{"compound": "α-cristobalite SiO2(101) surface with 4.9 single silanol groups per nm²", "system": "O atom (in C4H12NO3Si; bonded to O and C; accepting an H bond from O) of the adsorbed product of the step O-SiH2(NEt2)* + O3 → O-SiH2(NEtCHMe-OOOH)* (earlier: SiH2(NEt2)2 binds at O-H and loses NEt2 as HNEt2), 0.61 nm⁻² coverage", "method": "r²SCAN ΔSCF on r²SCAN+rVV10 geometries", "remark": "its lab check passed, but had no case like this; the product may have lower forms; less sure, as electrons probably drifted into a level that the hole pulls down", "core-level O 1s binding energy (from the vacuum level of the adsorbate-free surface, calibrated to one measured line) [eV]": 539.04, "core-level O 1s binding-energy shift (relative to the substrate's own line) [eV]": 1.06, "final-state (screening) part of the O 1s shift (relative to the substrate's own line) [eV]": -0.79}